Calculated properties

Crystal	Symmetry	Case	Method	Hole deformation potential Ξh [eV]
ScNaS2	#227	temperature: 300, bands: hse06, carriers: holes, doping: 19	strained cells' levels (r²SCAN, without spin-orbit coupling)	1.2
LiNbCl6 (lithium hexachloroniobate)	#148	temperature: 300, bands: hse06, carriers: holes, doping: 19	strained cells' levels (r²SCAN, without spin-orbit coupling)	0.7
ordered GeSb0.5P1.5	#62	temperature: 300, bands: hse06, carriers: holes, doping: 19	strained cells' levels (r²SCAN, without spin-orbit coupling)	3.2